monoclinic hafnium oxide (P21/c), Ba replacing Hf paired with a Cu interstitial defect, charge +1, spin 1, about C1 symmetry, nucleus: O with 1 O at 2.04 Å and 4 Hf at 2.14 to 2.75 Å, 4.88 Å from the atom with the most spin by HSE06 => isotropic ¹⁷O hyperfine constant A_iso -41.3 MHz, electron–nuclear dipolar coupling constant T for ¹⁷O (A∥ = A_iso + 2T) -42.7 MHz, eQV_zz/h at the ¹⁷O nucleus -7.20 MHz, quadrupolar asymmetry parameter ηQ 0.07, N↑ − N↓ in the atom's Voronoi cell 0.513 electrons, local s-channel spin population (PAW-sphere projection) 0.013 electrons